DFT results

the gas-phase dissociation GaBr3(py) → GaBr3 + pyridine (py: pyridine) was studied in B2GP-PLYP-D3(BJ)//ωB97X-D3(BJ) (remark: not checked against measurements), where its bond dissociation energy at 0 K equals 1.50 eV. Within detailed balance with unit sticking on r2SCAN+rVV10//rev-vdW-DF2, CH3I adsorbed on Cu(111) (remark: the same calculation in rev-vdW-DF2 missed its lab check on binding energies) is found to have a log10 of the desorption rate constant in s⁻¹ (200 °C) of 7.2, a log10 of the desorption rate constant in s⁻¹ (300 °C) of 8.4 and a log10 of the desorption rate constant in s⁻¹ (400 °C) of 9.2. the gas-phase reaction SbCl2(NHtBu) → SbCl2 + NHtBu was studied in PBE0-D3(BJ), where its Sb-N distance to the leaving ligand in the reactant equals 1.987 Å, its total Wiberg-Mayer bond order to the leaving ligand equals 0.95, its relaxed force constant of the bond that breaks equals 303 N/m, its Bader charge on the leaving ligand in the reactant equals -0.45 e and its electronic dissociation energy to unrelaxed fragments equals 274 kJ/mol. Within DFT (r2SCAN), a Ga atom (bonded to 4 O; 3.16 Å from the defect) at an O vacancy (charge +2; the missing O was bonded to 1 In and 2 Ga; nearest metals In at 2.0 Å, Ga at 2.7 Å, Ga at 3.0 Å, Ga at 3.2 Å and Ga at 3.7 Å) in amorphous InGaZnO4 of low density (4.75 g/cm³) (remark: such values missed their lab check; a learned potential made the glass; includes a lasting rearrangement of the glass) is found to have a quadrupole coupling C_Q of ⁷¹Ga of 22.0 MHz and a field-gradient asymmetry η of 0.88. N atoms randomly occupying interstitial sites in cubic Rh (metallic rhodium) in Fm-3m (5.8 per 100 lattice sites, atoms at rest, averaged over directions) was studied in PBEsol + Kubo-Greenwood (remark: not checked against measurements), where its residual resistivity equals 12.4 μΩ cm and its residual resistivity per defect concentration equals 2.1 μΩ cm per % of sites. Within PBEsol on HSE06 geometries, H at an interstitial site (H(i)) in sinoite (disilicon dinitride oxide) (charge 0, spin 1/2, about Cs symmetry, nucleus: Si with 1 O at 1.62 Å and 3 N at 1.72 to 1.73 Å, 3.32 Å from the atom with the most spin, mean of 2 alike) (remark: this charge is never the stable one; the isotropic part lacks core polarization) is found to have an isotropic ²⁹Si hyperfine coupling a of 0.82 MHz and an axial ²⁹Si hyperfine coupling b (A∥ = a + 2b) of -0.38 MHz. Within r2SCAN with spin–orbit coupling, orthorhombic Lu2NiSn6 in Cmmm (r2SCAN structure, axes a < c < b) is found to have a ballistic conductance per area (across the (111) plane) of 0.443 ×10¹⁵ S/m². Within detailed balance with unit sticking on r2SCAN+rVV10//rev-vdW-DF2, adsorbed cyclo-CH2CH2CH2CH2CH2CH2 on the (111) surface of iridium (remark: the same calculation in rev-vdW-DF2 missed its lab check on binding energies) is found to have a log10 of the desorption rate constant in s⁻¹ (200 °C) of 5.7, a log10 of the desorption rate constant in s⁻¹ (300 °C) of 7.4 and a log10 of the desorption rate constant in s⁻¹ (400 °C) of 8.6. Al-terminated θ-CuAl2(110) under a thin melt-quenched SiC layer (layer of 44 atoms per nm², mean of 2 samples, cut with its top layer 1.35 Å above the next (Al) layer, termination variant 1, 163 Å² surface cell) was studied in PBEsol + Boltzmann transport (remark: the same calculation in r2SCAN missed its lab check on pure metals; a learned potential made the layer), where its diffuseness 1 - p of electron scattering (share of drift momentum lost, 0 if specular) equals 0.879, its added resistivity times thickness per surface of a thick film (averaged over current directions) equals 10.98 μΩ cm nm, its added resistivity times thickness per surface of a thick film (current along [001]) equals 9.74 μΩ cm nm and its added resistivity times thickness per surface of a thick film (current along [1-10]) equals 12.22 μΩ cm nm. InAs (F-43m) with Zn on 3.7% of the In sites (6.6×10²⁰ cm⁻³) (periodic array of neutral dopants, at the undoped r2SCAN+rVV10 lattice, no spin-orbit coupling) was studied in TASK on r2SCAN geometries (remark: not checked against measurements), where its shift of the valence band edge on doping (aligned at the host's cores) equals 0.063 eV, its spectral weight kept by the valence band edge equals 99 %, its share of the valence band edge on Zn equals 1.6 %, its shift of the conduction band edge on doping (aligned at the host's cores) equals 0.065 eV, its spectral weight kept by the conduction band edge equals 99 % and its share of the conduction band edge on Zn equals 1.4 %. N adatoms on the Si-terminated (011) surface of IrSi (axes b < a < c) (1.57 nm² cell) was studied in optB88-vdW//rev-vdW-DF2 (remark: not checked against measurements; the surface itself rearranges), where its mean formation energy per adsorbate (7.6 per nm², against N2(g)) equals 0.59 eV. the gas-phase reaction CdEt → Cd + Et was studied in CCSD(T)//PBE0-D3(BJ), where its bond dissociation enthalpy at 298 K equals 20.3 kJ/mol.